* Ta (Im-3m), randomly placed Zn atoms on Ta sites, 12.0 per 100 lattice sites, atoms at rest, averaged over directions: PBEsol + Kubo-Greenwood ρ0 57.1 μΩ cm, residual electrical resistivity normalized by defect concentration 4.8 μΩ cm per % of sites